Simulation summary

compound	case	method	remark	result
clean Ir(111)	ordered monolayer of the alkyne C20H38 (R-C≡CH → RCC* + ½ H2, R = octadecyl), molecules packed at 5.24 per nm², 1 to a cell	r²SCAN+rVV10 on rev-vdW-DF2 geometries	this kind of calculation missed its lab check; such changes were mostly too negative	ΔWF upon coating -2.68 eV
α-Al₂O₃(0001), hydroxylated, 15.3 bridging OH groups/nm²	reaction O-H* + Mn(iPr-amd)2 → O-Mn(iPr-amd)* + HiPr-amd (first ligand exchange; iPr-amd = N,N'-diisopropylacetamidinato), lateral cell area of 1.37 nm²	RPBE//r²SCAN+rVV10	r2SCAN+rVV10 missed its lab check on barriers; crowded by its periodic images	surface reaction barrier from the adsorbed reactant, E_act 0.41 eV; TS energy vs. separated reactants 2.49 eV; reverse activation energy from the adsorbed products 0.11 eV
amorphous Si3N4 with 4.3 NH2 and 4.3 NH per nm²	etch step (*N)2SiF2 + HF(g) + NH3(g) → (*N)SiF3 + *NH + NH3(g) (HF breaking the Si-N back bond, with NH3 as the proton's relay; once the site has reacted with 1 HF), at the Si that starts bonded to F at 1.59, F at 1.60, N at 1.71 and N at 1.73 Å, whose 1.71 Å bond breaks, 1.16 nm² cell	HSE06-D3(BJ)//r²SCAN+rVV10	not checked against measurements; a better way to the gas may need less; its edge-sharing tetrahedra may be unusually reactive; one patch of a glass that a learned potential made; one site of one small amorphous model; the surface is metastable, as it has a lower form	desorption energy of the gas-phase product 0.28 eV
adsorbate-free Ge(100) with buckled Ge-Ge dimers in a p(2×2) arrangement	surface Ge atom (bonded to 3 Ge, and to F of the adsorbate; 0.6 Å below the adsorbate-free surface's top heavy atom) beside reacted SF4 (split into F2S (on Ge) and 2 × F (on Ge)), adsorbed at an areal density of 0.78/nm²	r²SCAN on r²SCAN+rVV10 geometries	other products may be lower	ground-state partial charge on Ge from Bader analysis 0.67 e; final-state Bader charge of Ge, including the core-hole charge 0.47 e
dissociation of [Ce(C₂H₇O₇P₂)(H₂O)₇]³⁺ into [Ce(C₂H₆O₇P₂)(H₂O)₇]²⁺ and H⁺ in water	ligand, in any protonation state: 1-hydroxyethane-1,1-diphosphonate	PBE0-D3(BJ)/SMD//B3LYP-D4 with no outer waters and a literature proton hydration energy	the same calculation in ωB97M-V/SMD missed its lab check; the method's mean absolute error on like measurements is 4.1 log units	acid ionization constant (pK_a) at 25 °C -6.4
amorphous In-Zn mixed oxide with a molar In-to-Zn ratio of 1:5	Zn atom (neighbours O at 1.94, 1.96 and 2.03 Å; H at 1.70 Å; nearest metal Zn at 3.00 Å; 1.7 Å from the defect) at an O vacancy holding one H (charge -1; as H on metal; the missing O was bonded to 2 In and 2 Zn; nearest metals Zn at 1.8 Å, In at 2.3 Å, In at 2.4 Å, Zn at 2.7 Å and Zn at 3.6 Å)	HSE06 ΔSCF on r²SCAN geometries	not checked against measurements; a learned potential made the glass; it may ionize in a larger cell; metals trap two of the electrons, and in HSE06 such forms are almost never as stable as charge +1; without the cell's charged background, about 0.2 eV higher per unit of positive charge	zinc 2p core-level binding energy minus its mean value in the film without defects 0.18 eV
Si-Si bond cleavage in Si(OH)₃-SiH₂F (a cluster model of silicon) by HF in aqueous solution	associative alternative to the lowest reaction path identified, at 1 M etchant with 3 more explicit waters	r²SCAN-D4/SMD//B3LYP-D4	this method missed its lab check	Δ‡G at 25 °C (greatest increase from the reactants or any preceding local minimum) 73.7 kJ mol⁻¹
CH2CHCH2 adsorbed on Si-terminated IrSi(011) (axes b < a < c) precovered with 15.3 Si per nm²	1.57 nm² cell	rev-vdW-DF2	the surface itself rearranges; an adsorbed state may be short-lived; the layer is metastable	q_Bader(ads) -1.74 e; work function change upon adsorption, ΔΦ -0.30 eV; highest adsorbate normal-mode frequency (harmonic approximation) 2993 cm-1
adsorbed W monomer on C-modified Cu(100) (¼ ML C)	-	r²SCAN+rVV10	this method missed its lab check on metal adatoms; the adatom is metastable, as it's lower once it enters or rearranges the surface; functionals disagree on its spin; the added element's arrangement is assumed	adatom adsorption energy, E_ads = E(slab+atom) − E(slab) − E(atom) -4.903 eV
gallium nitride (GaN)	Mg–B defect pair (MgGa–BGa), charge 0, C1 symmetry, local vibrational mode: the 9th highest of 9, in a phonon gap	r²SCAN	its lab check passed, but had no case like this	ω_harm 411 cm-1; harmonic local-mode frequency with boron-10 substituted for the defect's boron-11 atom 414 cm-1
perovskite SrTiO3 with 1 Na for Sr and 1 Nb for Ti in 8 formula units	one quasi-random cell, stress-free, space group Cm, pseudocubic axes a ≤ b ≤ c	LDA	not checked against measurements; the cell is polar, so this may be a frozen ferroelectric's response; omits the quantum motion that keeps real SrTiO3 non-polar; includes local shifts around the defects	polarization P from ionic displacements and formal charges 11.4 μC/cm2
bixbyite indium(III) oxide	Hg on the In site (HgIn), charge 0, spin 1/2, on the In site with 6 O at a mean 2.19 Å, about C2 symmetry, nucleus: O with 1 Hg at 2.13 Å and 3 In at 2.19 to 2.23 Å, with the most spin, mean of 2 alike	HSE	-	isotropic part of the ¹⁷O hyperfine tensor -44.4 MHz; ¹⁷O dipolar hyperfine coupling T (A∥ = a_iso + 2T) -35.6 MHz; ¹⁷O quadrupolar coupling constant C_Q -5.51 MHz; quadrupole asymmetry parameter 0.29; integrated spin magnetization in the atom's Voronoi volume 0.210 electrons; spin-up minus spin-down s occupation in the atom's PAW sphere 0.007 electrons